DFT results

formula	system	functional	remark	E_CBM - E(+/0) [eV]	E(+/0) - E_VBM [eV]
substitutional nitrogen impurity (N_O) in amorphous InGaZnO₄	on the O site with neighbors Ga (1.88 Å), Ga (1.96 Å), Zn (2.08 Å) and In (2.28 Å) in the pristine host	DD-PBE0	a learned potential made the glass; not checked against measurements, and a related check on crystals missed; a single hole may be bound too weakly; one site in one model; includes a lasting rearrangement of the glass	0.71	2.88